1. BeO(11-20)/RbHoSe2(0001) interface, lattice match 2: r2SCAN+rVV10 with HSE06 band edges (remark: 4f levels left out) valence band offset ΔEv (positive if lower in RbHoSe2) -6.44 eV, conduction band offset ΔEc (positive if lower in RbHoSe2) 0.594 eV
2. Fm-3m KCl(100) on Amm2 BaTiO3(100): r2SCAN+rVV10 with HSE06 band edges valence band offset ΔEv (positive if lower in BaTiO3) -0.316 eV, conduction band offset ΔEc (positive if lower in BaTiO3) 2.76 eV
3. Na3OCl(100)/GeAsSe(001) interface: r2SCAN+rVV10 with HSE06 band edges valence band offset ΔEv (positive if lower in GeAsSe) -0.238 eV, conduction band offset ΔEc (positive if lower in GeAsSe) 1.15 eV
4. LiOH(001)/CuBS2(101) interface: r2SCAN+rVV10 with HSE06 band edges valence band offset ΔEv (positive if lower in CuBS2) -2.11 eV, conduction band offset ΔEc (positive if lower in CuBS2) 1.34 eV
5. KCl(110)/cubic CdSe(110) interface, lattice match 3: r2SCAN+rVV10 with HSE06 band edges valence band offset ΔEv (positive if lower in CdSe) -2.66 eV, conduction band offset ΔEc (positive if lower in CdSe) 2.54 eV
6. Fm-3m CdF2(111) on R-3m CdCl2(0001), fit 2: r2SCAN+rVV10 with HSE06 band edges valence band offset ΔEv (positive if lower in CdCl2) -0.374 eV, conduction band offset ΔEc (positive if lower in CdCl2) -0.0107 eV
7. SrTiO3(100)/Si(100) interface: r2SCAN+rVV10 with HSE06 band edges valence band offset ΔEv (positive if lower in Si) -2.77 eV, conduction band offset ΔEc (positive if lower in Si) -0.552 eV; vs expt.: the interface of Si with SrTiO3: conduction band offset 0 eV (in size, photoemission); the interface of SrTiO3 with Si: valence band offset 2.1 eV (Si's edge is the higher)
8. SrSnO3(010)/MgO(100) interface: r2SCAN+rVV10 with HSE06 band edges valence band offset ΔEv (positive if lower in MgO) -0.176 eV, conduction band offset ΔEc (positive if lower in MgO) -3.30 eV